First-principles data

compound, symmetry, system, functional, result
ordered Ta0.8Nb0.2N, "Amm2, no. 38", biaxially strained by -2% in the (001) plane, GGA-PBEsol, longest distance from Nb to its first shell of neighbours 2.225 Å; strain normal to the (001) plane 1.162 %
ordered Ta0.125Nb0.875C, "P2/m, no. 10", biaxially strained by -1% in the (001) plane, GGA-PBEsol, longest distance from Nb to its first shell of neighbours 2.222 Å; strain normal to the (001) plane 0.721 %
NbO5Ta, "Pmn21, no. 31", uniaxial strain ε = +1% along [010], DFT-LDA, longest distance from Nb to its first shell of neighbours 2.190 Å; mean transverse strain -0.192 %
MoNb, "Cmmm, no. 65", biaxially strained by -1.5% in the (100) plane, GGA-PBEsol, longest distance from Nb to its first shell of neighbours 2.762 Å; strain normal to the (100) plane 1.175 %
NbPt3S6Se2, "P2/m, no. 10", biaxially strained by -3% in the (100) plane, PBE+D3(BJ), longest distance from Nb to its first shell of neighbours 2.477 Å; strain normal to the (100) plane 4.032 %
ordered Ta0.5Nb0.5N, "Imm2, no. 44", uniaxial strain ε = +1% along [001], GGA-PBE, longest distance from Nb to its first shell of neighbours 2.245 Å; mean transverse strain -0.210 %
Ta2Nb3N5, Cm, -1% biaxial strain in the (001) plane, GGA-PBE, longest distance from Nb to its first shell of neighbours 2.254 Å; strain normal to the (001) plane 0.624 %
ordered Ta0.25Nb0.75As0.5P0.5, "Cm, no. 8", biaxially strained by +0.75% in the (010) plane, GGA-PBEsol, longest distance from Nb to its first shell of neighbours 2.597 Å; strain normal to the (010) plane -0.698 %
Ge4NbTi, "F222, no. 22", biaxially strained by -3% in the (001) plane, GGA-PBE, longest distance from Nb to its first shell of neighbours 2.828 Å; strain normal to the (001) plane 1.378 %
Nb3O8W, "P2/m, no. 10", biaxially strained by -1% in the (001) plane, r²SCAN, longest distance from Nb to its first shell of neighbours 2.082 Å; strain normal to the (001) plane 1.127 %
NbMo3, Cmmm, -2% uniaxial strain along [010], r²SCAN, longest distance from Nb to its first shell of neighbours 2.828 Å; mean transverse strain 0.659 %
HfMoN4Nb2, "P2/m, no. 10", biaxially strained by +1% in the (001) plane, GGA-PBEsol, longest distance from Nb to its first shell of neighbours 2.233 Å; strain normal to the (001) plane -0.452 %